Computed values

Compound; Symmetry; Method; Result
hexagonal LaCuAs; P63/mmc; r²SCAN; "unsigned quadrupole coupling constant (QCC) of Cu 18.1 MHz; maximum copper nuclear quadrupole resonance (NQR) frequency 9.03 MHz; principal EFG component Vzz at the As site -4.93 ×10²¹ V/m²; (Vxx − Vyy)/Vzz at the As site 0.00; unsigned quadrupole coupling constant (QCC) of As 37.1 MHz; maximum arsenic nuclear quadrupole resonance (NQR) frequency 18.5 MHz"
rhombohedral CaTcF6; R-3; r²SCAN; formation energy -3.2 eV atom⁻¹
orthorhombic YAgPuS4; Imma; r2SCAN+rVV10; E(VB) − E(VB−1) in the spin channel of the valence-band maximum 0.14 eV
triclinic C11H15N5S; P-1; r2SCAN+rVV10; "Bader volume averaged over C sites 8.7 Å^3; Bader volume averaged over H sites 5.6 Å^3; Bader volume averaged over N sites 16.1 Å^3; Bader volume averaged over S sites 25.0 Å^3"
monoclinic SrAl2SiS6; C2/c; r2SCAN+rVV10; "C44 4.0 GPa; C55 24.1 GPa; C66 21.7 GPa; C15 9.6 GPa; C25 8.4 GPa; C35 -3.9 GPa"
tetragonal ScHf2Pt2; P4/mbm; r²SCAN; "Fermi-level DOS including spin-orbit effects 0.78 per eV per atom; E_coh (SOC) 6.26 eV atom⁻¹"
tetragonal Sr3Si4; P42/mnm; r²SCAN; "electron DOS effective mass 0.89 mₑ; conduction band effective density of states Nc at 300 K 2.1e+19 cm⁻³; splitting between the lowest and second-lowest conduction bands 0.38 eV; hole effective mass 1.3 mₑ; density-of-states mass md* for holes 2.2 mₑ; valence band effective density of states Nv at 300 K 8.2e+19 cm⁻³"
LiMnInCl4; P21/m; r2SCAN+U+rVV10; net magnetization 0.0 Bohr magnetons per atom
triclinic Ca4Zn3FeSi8O24; P1; r2SCAN+U; "principal EFG component Vzz at the Fe site 19.4 ×10²¹ V/m²; (Vxx − Vyy)/Vzz at the Fe site 0.17"
hexagonal La2PtAl3; P63/mmc; r²SCAN; "electron occupation of the 5d subshell per lanthanum atom 2.4; La 5d-band center vs. EF (occupied states) -2.17 eV; electron occupation of the 4f subshell per lanthanum atom 0.2; La 4f-band center vs. EF (occupied states) -1.42 eV; electron occupation of the 5d subshell per platinum atom 8.9; Pt 5d-band center vs. EF (occupied states) -3.67 eV"
orthorhombic CdCoPu2O8; Cmmm; r2SCAN+U; "absolute local spin moment on Co including SOC 2.57 μB; absolute local spin moment on Pu including SOC 1.84 μB"
rhombohedral Ba2Sc2Mg15; R-3m; r²SCAN; net magnetization 0.1 Bohr magnetons per atom
rhombohedral MgMn4S8; R-3m; r²SCAN; net magnetization 0.3 Bohr magnetons per atom
orthorhombic RbPdH; Cmcm; r²SCAN; "principal EFG component Vzz at the Rb site -4.41 ×10²¹ V/m²; (Vxx − Vyy)/Vzz at the Rb site 0.97; unsigned quadrupole coupling constant (QCC) of Rb 14.2 MHz; maximum rubidium nuclear quadrupole resonance (NQR) frequency 8.16 MHz; principal EFG component Vzz at the H site -0.61 ×10²¹ V/m²; (Vxx − Vyy)/Vzz at the H site 0.69"
tetragonal TiHg2Cd; P4/mmm; r²SCAN; "closest Hg–Cd contact distance 3.02 Å; closest Ti–Hg contact distance 3.02 Å"
Ca3Ni2Rh2As4; P-3m1; r²SCAN; "Ca 3d partial density of states at the Fermi level per eV per Ca atom 0.25; Ni 3d partial density of states at the Fermi level per eV per Ni atom 1.23; Rh 4d partial density of states at the Fermi level per eV per Rh atom 0.69; As 4s partial density of states at the Fermi level per eV per As atom 0.024; As 4p partial density of states at the Fermi level per eV per As atom 0.50"
Ti4NiRu; P4/mmm; r²SCAN; "volume-normalized absorption cross section of a small nanosphere in water (400–700 nm) 11 μm²/μm³; volume-normalized absorption cross section of a small nanosphere in water (700–1350 nm) 4.5 μm²/μm³"
tetragonal Fe2Pd9Te; P4/mmm; r²SCAN; maximum sphere-projected spin moment 3.60 μB
tetragonal Ti4NbIr5; P4/mmm; r²SCAN; "absorptive part of the interband relative permittivity at 0.5 eV 89; absorptive part of the interband relative permittivity at 0.75 eV 29; absorptive part of the interband relative permittivity at 1 eV 20; absorptive part of the interband relative permittivity at 1.25 eV 19; absorptive part of the interband relative permittivity at 1.5 eV 20; absorptive part of the interband relative permittivity at 2 eV 29"
EuZnB5O10; P21/c; r²SCAN; "average QTAIM charge of Eu 2.20 e; average QTAIM charge of Zn 1.43 e; average QTAIM charge of B 2.43 e; average QTAIM charge of O -1.58 e"
monoclinic CaZn2Ge2; C2/m; r²SCAN; formation energy -0.4 eV atom⁻¹
hexagonal Zr2N2Se; P63/mmc; r²SCAN; "dE_g/dP 0.0 meV/GPa; calculated band-gap deformation potential dE_g/d ln V 0.00 eV; calculated V(∂Eg^dir/∂V) -0.98 eV; K 160 GPa"
monoclinic InTcI6; C2/m; r2SCAN+rVV10; "effective electron mass along a* 2.2 mₑ; me* along b 2.4 mₑ; electron mass parallel to the c-axis 3.1 mₑ"
trigonal BaLaMg2In2; P-3m1; r²SCAN; mean atomic volume 32 Å3/atom